Task: estimate the PBE0-D3(BJ)//ωB97X-D3(BJ) result for dissociative electron ionisation of isolated Mg(OH) (products: Mg⁺, OH, 2 e⁻) (remark: not checked against measurements).
Answer: 0 K thermochemical limit for the reaction 10.58 eV

Q: What does r2SCAN-D4//ωB97X-D3(BJ) give for the gas-phase dissociative ionization e⁻ + In(C5Me5)Me → In(C5Me5)⁺ + CH3 + 2 e⁻ (remark: not checked against measurements)?
A: The 0 K thermochemical limit for the reaction is 7.05 eV.

Task: estimate the r2SCAN-D4//ωB97X-D3(BJ) result for the gas-phase dissociative electron attachment e⁻ + TiCl(OMe)2 → TiCl(OMe)⁻ + OCH3 (remark: not checked against measurements).
Answer: 0 K thermochemical limit for the reaction 3.86 eV

Task: estimate the PBE0-D3(BJ)//ωB97X-D3(BJ) result for the gas-phase dissociative ionization e⁻ + CuHF → CuH⁺ + F + 2 e⁻ (remark: not checked against measurements).
Answer: 0 K thermochemical limit for the reaction 12.69 eV

Q: What does CCSD(T)//ωB97X-D3(BJ) give for the gas-phase ion-pair formation e⁻ + AlHMe → AlMe⁺ + H⁻ + e⁻ (remark: not checked against measurements)?
A: The 0 K thermochemical limit for the reaction is 9.06 eV.

Q: What does r2SCAN-D4//ωB97X-D3(BJ) give for the gas-phase dissociative ionization e⁻ + IrCp(CO)(NH3) → IrCp(NH3)⁺ + CO + 2 e⁻ (remark: not checked against measurements)?
A: The 0 K thermochemical limit for the reaction is 8.86 eV.

Task: estimate the ωB97M-V//ωB97X-D3(BJ) result for the gas-phase ion-pair formation e⁻ + SnH(OMe)3 → SnH(OMe)2⁻ + OCH3⁺ (rearranged) + e⁻ (remark: not checked against measurements).
Answer: 0 K thermochemical limit for the reaction 7.81 eV

Q: What does r2SCAN-D4//ωB97X-D3(BJ) give for TeO⁻ formation by electron attachment to gas-phase TeOBr with loss of a neutral bromine atom (remark: not checked against measurements)?
A: The 0 K thermochemical limit for the reaction is 0.55 eV.

Q: What does r2SCAN-D4//ωB97X-D3(BJ) give for the dipolar dissociation (DD) channel e⁻ + CH2FCl → F⁻ + [CH2Cl]⁺ + e⁻ (gas phase) (remark: not checked against measurements)?
A: The 0 K thermochemical limit for the reaction is 10.17 eV.

Task: estimate the PBE0-D3(BJ)//ωB97X-D3(BJ) result for the dissociative attachment process e + SiCl(OSiH3) → Cl⁻ + Si(OSiH3) in the gas phase (remark: not checked against measurements).
Answer: 0 K thermochemical limit for the reaction 1.09 eV

Task: estimate the B2GP-PLYP-D3(BJ)//ωB97X-D3(BJ) result for dissociative electron capture by gaseous Fe(C2H4)(CO)3 to form the Fe(CO)3⁻ anion and neutral C2H4 (remark: not checked against measurements; a ground state's spin is unsure; spin-contaminated).
Answer: 0 K thermochemical limit for the reaction -0.64 eV

Q: What does ωB97M-V//ωB97X-D3(BJ) give for the gas-phase ion-pair formation e⁻ + GeCl2(thf) → GeCl(thf)⁺ + Cl⁻ + e⁻ (thf: tetrahydrofuran) (remark: not checked against measurements)?
A: The 0 K thermochemical limit for the reaction is 6.45 eV.

Task: estimate the r2SCAN-D4//ωB97X-D3(BJ) result for the gas-phase ion-pair formation e⁻ + InMe2(acac) → InMe(acac)⁺ + CH3⁻ + e⁻ (acac: acetylacetonato) (remark: not checked against measurements).
Answer: 0 K thermochemical limit for the reaction 8.51 eV

Task: estimate the PBE0-D3(BJ)//ωB97X-D3(BJ) result for the gas-phase dissociative ionization e⁻ + Zr(NMe2)2(OH)2 → Zr(NMe2)(OH)2⁺ + NMe2 + 2 e⁻ (remark: not checked against measurements).
Answer: 0 K thermochemical limit for the reaction 9.39 eV

Task: estimate the ωB97M-V//ωB97X-D3(BJ) result for the gas-phase dissociative ionization e⁻ + tBu → Me2C=CH2 + H⁺ + 2 e⁻ (parent molecule: tert-butyl radical) (remark: not checked against measurements).
Answer: 0 K thermochemical limit for the reaction 14.97 eV

Q: What does ωB97M-V//ωB97X-D3(BJ) give for the gas-phase dissociative ionization e⁻ + TaCl(NMe2) → Ta(NMe2)⁺ + Cl + 2 e⁻ (remark: not checked against measurements; a ground state's spin is unsure; spin-contaminated)?
A: The 0 K thermochemical limit for the reaction is 11.72 eV.